Q: What does r2SCAN give for the (310) facet of tetragonal diiron boride?
A: The vacuum work function is 4.4 eV.
Measurements on Fe2B (I4/mcm) find a work function of 3.3 eV.

Q: What does r2SCAN+D4 give for the (01-15) surface of Sb8Se3 (space group R-3m)?
A: The vacuum work function is 4.3 eV.

Q: What does r2SCAN give for the (110) surface of YbPd (space group Pm-3m)?
A: The vacuum work function is 3.1 eV.

Task: estimate the r2SCAN result for the (211) surface of Nb7Mo2 (space group Immm).
Answer: vacuum work function 4.1 eV

Task: estimate the r2SCAN+rVV10 result for the (001) facet of La5 S1 Sb4 (space group I4/m, No. 87).
Answer: vacuum work function 3.4 eV

Q: What does r2SCAN+rVV10 give for the (101) facet of Ag2 Ba1 Sn2 (space group I4/mmm, No. 139)?
A: The vacuum work function is 2.7 eV.

Task: estimate the r2SCAN result for the (121) facet of Be4 Ru1 (space group I4/m, No. 87).
Answer: vacuum work function 5.1 eV

Q: What does r2SCAN give for the (13-1) surface of HfTi2N (space group C2/m)?
A: The vacuum work function is 4.1 eV.